When a freestanding Ga2O3 membrane with (001) faces and 5 cation layers, taken from the β polymorph (C2/m) (orientation given in the axes of a 12.2 × 3.0 × 5.8 Å cell, both faces clean) is calculated with r2SCAN+rVV10 (remark: not checked against measurements), the interplanar spacing of cation planes 2 and 3, indexed from the surface with the higher vacuum energy level is 2.981 Å.